Simulation summary

r2SCAN+rVV10 predicts that NbTe₄I (P2₁/c, No. 14) has an average net Bader charge per Nb atom of 1.23 e, an average net Bader charge per Te atom of -0.20 e and an average net Bader charge per I atom of -0.43 e.
r²SCAN gives Mg₃Al (Pm-3m, No. 221) an average net Bader charge per Mg atom of 1.23 e and an average net Bader charge per Al atom of -3.68 e.
r²SCAN gives Sc₅AuIn₄ (P4/mmm, No. 123) an average net Bader charge per Sc atom of 1.35 e, an average net Bader charge per Au atom of -1.69 e and an average net Bader charge per In atom of -1.27 e.
r²SCAN gives Ca2AuSn3 (Fmmm) an average net Bader charge per Ca atom of 1.43 e, an average net Bader charge per Au atom of -1.16 e and an average net Bader charge per Sn atom of -0.57 e.